formula; symmetry; theory; remark; energy of formation [eV per atom]
Sr3ZnN; Pm-3m; SCAN; doubtful: it includes the strain energy of another functional's geometry; -0.40
Ga₃AlAsSb₃; P3m1, #156; r2SCAN+SOC; -; -0.26
Pb3SnSe4; P4/mmm; r2SCAN; -; -0.61
Mg₂WRh₃; P4/mmm, #123; r2SCAN+D3(BJ); -; -0.37
CoNiZn₂; P4/mmm, #123; SevenNet-0 (machine-learned potential); doubtful: it relaxed to a cell whose proportions differ from the given one's by over 8%; -0.13
Cr₃WSb₈; P422, #89; MACE-MPA-0 (machine-learned potential); -; 0.19
GaAl₃As₂Bi₂; Cm, #8; PET-OMAD-S (machine-learned potential); -; -0.10
Ca₄PTe₂Cl; I4/mmm, #139; r2SCAN; -; -1.89
VMo₂; I4/mmm, #139; HSE06; -; -0.15
Cd₂SnSiAs₄; I-42m, #121; LDA; -; -0.04
Ga5P3Sb2; I-4m2; WC; doubtful: it includes the strain energy of another functional's geometry; -0.23
YScAg₂; P4/mmm, #123; r2SCAN+D3(BJ); -; -0.30
Ga₃AlP₂Sb₂; R3m, #160; SG4; -; -0.14
Hg₄SnSe₅; I4/mmm, #139; r2SCAN+SOC; -; -0.20
Na₂MgSnTe₄; P2/m, #10; r2SCAN; -; -0.74
TiVC; Cm, #8; LAK; -; -0.57